near-interfacial indium vacancy in the Al2O3/In0.5Ga0.5As(110) system, 7.0 Å into In0.5Ga0.5As from interface 2, lower (110) face of In0.5Ga0.5As against Al2O3, site bonded to 4 As by r2SCAN (remark: one site in one model; shallow levels aren't counted; the defect moves or rebonds away from this site) -> lowest-energy charge state over the entire In0.5Ga0.5As bandgap 1 e